## amorphous InGaZnO4 of low density (5.24 g/cm³), Zn atom (bonded to 4 O; 2.49 Å from the defect) at interstitial H (charge -1; as a hydroxyl; nearest metals Zn at 2.5 Å, Ga at 2.7 Å, In at 2.9 Å, Ga at 3.3 Å and Ga at 3.6 Å)
LAK on r2SCAN geometries results
remark: such values missed their lab check; a learned potential made the glass; metals trap two of the electrons, and in HSE06 such forms are almost never as stable as charge +1; includes a lasting rearrangement of the glass
C_Q(⁶⁷Zn): 24.6 MHz